DFT results

When K2NaAlAs2 in Ibam, #72 is calculated with an optimally tuned hybrid (PBE-based), the tuned share of exact exchange at short range is 31.4 % and the spread of the Wannier function that it's tuned on is 3.37 Å².
We ran r2SCAN meta-GGA on RbAgCd2 in R3m and found that its phonon-limited resistivity at 300 K along the best direction in r2SCAN, with any correction for spin-orbit coupling is 12.59 μΩ cm.
We ran r2SCAN meta-GGA on the (102) surface of Fe3Se4S2 in Pm (no spin) (remark: may be polar) and found that its surface energy is 1.09 J/m2.
We ran r2SCAN meta-GGA on Ba3Ru2O9 in R-3c, #167 and found that its bulk modulus is 78 GPa.
When Nd2O3 in R-3c, #167 is calculated with r2SCAN meta-GGA, the lattice thermal conductivity along a at 300 K by the Boltzmann equation in r2SCAN is 9.27 W/(m K), the lattice thermal conductivity along b at 300 K by the Boltzmann equation in r2SCAN is 9.27 W/(m K), the lattice thermal conductivity along c at 300 K by the Boltzmann equation in r2SCAN is 7.40 W/(m K), the free path beyond which half of the heat is carried at 300 K by the Boltzmann equation in r2SCAN is 81.0 nm, the mean lattice thermal conductivity with one isotope of each element at 300 K by the Boltzmann equation in r2SCAN is 8.75 W/(m K) and the share of the heat-carrying phonons' scattering that is by four-phonon collisions in r2SCAN at 300 K is 4.09 %.
We ran Meep, on r²SCAN on D022 VAl3 and found that its contrast of the mask's dense lines is 90.6 % and its mask's difference in best focus between two pitches is 13.0 nm.
When CdSe in P3_221, #154 is calculated with r²SCAN's bands fitted to HSE06's (with spin-orbit coupling), the band gap of the bands used, in HSE06 with spin-orbit coupling is 1.28 eV.
When CsMg4Sb2P in P4/mmm (wavelength: 355, thickness: 2000, diameter: 80, bias: 5, gap: HSE06, bands: semilocal, electron mobility: 200) is calculated with a device simulation on DFT inputs (remark: with an input set by hand), the mobility of electrons in the photodiode is 200.0 cm²/(V s).